crystal & system & theory & remark & result \\
\hline
TiN(111)/HfO$_{2}$(001)/TiN(111) heterostructure with HfO$_{2}$ in the monoclinic phase & Ti atom (bonded to 3 N at 2.10 to 2.11 Å and 2 O at 2.25 to 2.26 Å; in the electrode's outer plane) in a stack & r²SCAN ΔSCF & atoms' shifts narrowly missed their lab check; one small model of the interface & Ti 2p3/2 XPS peak position in binding energy (E$_{F}$ = 0, calibrated to one measured peak) 454.75 eV; Ti 2p BE shift vs. the electrode-interior average -0.45 eV \\
gaseous tetraisopropoxotitanium (Ti(OiPr)4) & Ti atom (bonded to 4 O), isolated molecule & PBEsol ΔSCF on r²SCAN+rVV10 geometries & its calibration, in a metal, may not carry over; less sure for a transition metal in a compound & Ti 2p3/2 binding energy (referenced to the vacuum level, calibrated to one measured line) 461.98 eV \\
clean anatase TiO$_{2}$(101) surface & surface Ti atom (bonded to 5 O, and to Cl of the adsorbate; 0.4 Å below the adsorbate-free surface's top heavy atom) beside reacted SiMe3Cl (split into C3H9Si (on O) and Cl (on Ti)), coverage 0.86 per nm² & HSE06 ΔSCF on r²SCAN+rVV10 geometries & its lab check passed, but had no case like this; its calibration, in a metal, may not carry over; other products may be lower; less sure for a transition metal in a compound & Ti 2p3/2 XPS peak position on a binding-energy scale zeroed at the adsorbate-free surface's vacuum level and calibrated with one measured line 463.54 eV \\
monoclinic ZrO2(010) between TiN(001) electrodes with 5.5 more O per nm² & Ti atom (bonded to 3 O at 1.91 to 2.05 Å and 3 N at 1.97 to 2.21 Å; bonded to the added N; 0.9 Å outside the electrode's outer plane) at interstitial N (0.7 Å outside the electrode's outer plane) in a stack & PBEsol ΔSCF on r²SCAN geometries & atoms' shifts narrowly missed their lab check; one small model of the interface; includes a wider rearrangement of the stack & Ti 2p3/2 XPS peak position in binding energy (E$_{F}$ = 0, calibrated to one measured peak) 456.51 eV; Ti 2p CLS vs. the average BE in the defect-free electrode interior 1.02 eV; Ti 2p binding energy shift due to initial-state effects, relative to the line averaged over the electrode interior before the defect is introduced 0.65 eV; Ti 2p BE shift due to core-hole screening, relative to the mean line inside the electrode with the defect absent 0.37 eV \\
Ru(0001), with a quarter layer of O in hcp hollows (2×2) & Ti atom (in Cl3Ti; bonded to 3 Cl, and to 2 O and Ru of the surface) of reacted TiCl4 (split into Cl3Ti (on O and Ru) and Cl (on Ru)), coverage 0.99 per nm² & r²SCAN ΔSCF on r²SCAN+rVV10 geometries & its lab check passed, but had no case like this; its calibration, in a metal, may not carry over; other products may be lower; less sure for a transition metal in a compound & BE(Ti 2p3/2) relative to the Fermi edge with single-line experimental calibration 455.60 eV \\
orthorhombic Hf0.5Zr0.5O2 between TiN(111) electrodes with 5.6 more O per nm² & Ti atom (bonded to 3 N at 1.98 to 2.09 Å, 2 O at 2.17 to 2.18 Å and 1 Cl at 2.43 Å; bonded to the added Cl; in the electrode's outer plane that the polarization points away from) at Cl on O's site (1.6 Å into the orthorhombic Hf0.5Zr0.5O2 from the electrode's outer plane that the polarization points away from) in a stack & r²SCAN ΔSCF & atoms' shifts narrowly missed their lab check; one small model of the interface; the oxide has a head-to-head domain wall & Ti 2p3/2 XPS peak position in binding energy (E$_{F}$ = 0, calibrated to one measured peak) 454.66 eV; Ti 2p CLS vs. the average BE in the defect-free electrode interior -0.49 eV \\
clean C54-TiSi$_{2}$(001) & surface Ti atom (bonded to H and 8 Si, and to C and Mg of the adsorbate; level with the adsorbate-free surface's top heavy atom) beside intact adsorbed MgCp2, coverage 0.64 per nm² & RPBE ΔSCF on r²SCAN+rVV10 geometries & its lab check passed, but had no case like this; the thin slab distorts; the surface is metastable, as it has a lower form; partly dissociated, with a bond stretched by over 18%; its calibration, in a metal, may not carry over & BE(Ti 2p3/2) relative to the Fermi edge with single-line experimental calibration 453.96 eV \\
clean TiN(100) & surface Ti atom (bonded to H and 5 N; 0.1 Å below the adsorbate-free surface's top heavy atom; one of 4 alike) beside reacted trisilylamine (rearranged), coverage 0.86 per nm² & RPBE ΔSCF on r²SCAN+rVV10 geometries & its lab check passed, but had no case like this; its calibration, in a metal, may not carry over; other products may be lower & BE(Ti 2p3/2) relative to the Fermi edge with single-line experimental calibration 454.72 eV \\